At the LAK level, a free-standing 2D crystal of WMoTe$_2$Se$_2$ (remark: doubtful: it includes the strain energy of another functional's geometry) shows a mixing energy relative to isostructural WMoSe$_4$ and WMoTe$_4$ sheets of 10.85 meV per atom.